First-principles data

MnInAlS4 in I-4 was studied in r2SCAN and HSE06, where its highest longitudinal-optic (LO) polar mode frequency equals 464 cm^-1.

Within r2SCAN+rVV10 and PBEsol, TlGdSe2 in R-3m is found to have a highest longitudinal-optic (LO) polar mode frequency of 191 cm^-1.

α-LiNH2 in I-4 was studied in r2SCAN meta-GGA, where its highest longitudinal-optic (LO) polar mode frequency equals 3508 cm^-1.

Within r2SCAN+U and HSE06, Cs2VF6 in Immm is found to have a highest longitudinal-optic (LO) polar mode frequency of 660 cm^-1.

Within r2SCAN and HSE06, Ba2MnSe2F2 in P-4m2 is found to have a highest longitudinal-optic (LO) polar mode frequency of 355 cm^-1.

Within r2SCAN and r2SCAN+rVV10, Al2Te5 in I4/m is found to have a highest longitudinal-optic (LO) polar mode frequency of 335 cm^-1.

SrLaAsTe in R3m was studied in r2SCAN and r2SCAN+rVV10, where its highest longitudinal-optic (LO) polar mode frequency equals 197 cm^-1.

Ba2CuSi2O7 in C2/c was studied in r2SCAN and HSE06 (remark: has imaginary modes), where its highest longitudinal-optic (LO) polar mode frequency equals 1048 cm^-1.

Ba3V2O3S4 in P6_3 was studied in r2SCAN and PBEsol+U, where its highest longitudinal-optic (LO) polar mode frequency equals 853 cm^-1.

Within r2SCAN+U and HSE06, RbMnF4 in P21/c is found to have a highest longitudinal-optic (LO) polar mode frequency of 703 cm^-1.

Li4(OH)3Br in P2_1/m was studied in r2SCAN meta-GGA, where its highest longitudinal-optic (LO) polar mode frequency equals 3783 cm^-1.

Within r2SCAN and r2SCAN+rVV10, Sn2TeS6 in P-31m is found to have a highest longitudinal-optic (LO) polar mode frequency of 346 cm^-1.

Ag2Co3(P2O7)2 in P-1 was studied in r2SCAN+U and HSE06, where its highest longitudinal-optic (LO) polar mode frequency equals 1229 cm^-1.

Na2PdP2O7 in C2/c was studied in r2SCAN meta-GGA, where its highest longitudinal-optic (LO) polar mode frequency equals 1230 cm^-1.

Within r2SCAN+U and PBEsol+U, MgCo2F6 in R3 is found to have a highest longitudinal-optic (LO) polar mode frequency of 552 cm^-1.

Sr3FeMoO7 in I4mm was studied in r2SCAN+U and PBEsol+U, where its highest longitudinal-optic (LO) polar mode frequency equals 810 cm^-1.

Within r2SCAN meta-GGA, NaAsS2 in P2_1/c is found to have a highest longitudinal-optic (LO) polar mode frequency of 430 cm^-1.

AgO in I41/a was studied in r2SCAN meta-GGA, where its highest longitudinal-optic (LO) polar mode frequency equals 571 cm^-1.

Within r2SCAN+U and HSE06, Ba2VOF6 in Cc is found to have a highest longitudinal-optic (LO) polar mode frequency of 995 cm^-1.

pseudobrookite Fe2TiO5 was studied in r2SCAN+U and HSE06, where its highest longitudinal-optic (LO) polar mode frequency equals 848 cm^-1.

Ca2SiS4 in Pnma was studied in r2SCAN meta-GGA, where its highest longitudinal-optic (LO) polar mode frequency equals 575 cm^-1.

Cs2CoSiO4 in Cmc21 was studied in r2SCAN+U and HSE06, where its highest longitudinal-optic (LO) polar mode frequency equals 973 cm^-1.

CdBeO2 in I-42d was studied in r2SCAN meta-GGA, where its highest longitudinal-optic (LO) polar mode frequency equals 857 cm^-1.

Within r2SCAN+U and HSE06, YBiNi2O6 in R3 is found to have a highest longitudinal-optic (LO) polar mode frequency of 615 cm^-1.

Within r2SCAN meta-GGA, LaMg2H7 in P4_12_12 is found to have a highest longitudinal-optic (LO) polar mode frequency of 1324 cm^-1.

Within r2SCAN meta-GGA, CaSnF6 in Fm-3m (remark: has imaginary modes) is found to have a highest longitudinal-optic (LO) polar mode frequency of 643 cm^-1.

Within r2SCAN meta-GGA, MgGeF6 in R-3 is found to have a highest longitudinal-optic (LO) polar mode frequency of 715 cm^-1.

Within r2SCAN+U and HSE06, SrCrSn(PO4)3 in R-3 is found to have a highest longitudinal-optic (LO) polar mode frequency of 1247 cm^-1.

Cu2Al2Te3Se in C2 was studied in r2SCAN and r2SCAN+rVV10, where its highest longitudinal-optic (LO) polar mode frequency equals 352 cm^-1.

Within r2SCAN and HSE06, AgCuGaF6 in C2/c is found to have a highest longitudinal-optic (LO) polar mode frequency of 576 cm^-1.

rhombohedral LaCrO3 was studied in r2SCAN+U and HSE06, where its highest longitudinal-optic (LO) polar mode frequency equals 726 cm^-1.

BaBS3 in P1 was studied in r2SCAN and r2SCAN+rVV10, where its highest longitudinal-optic (LO) polar mode frequency equals 980 cm^-1.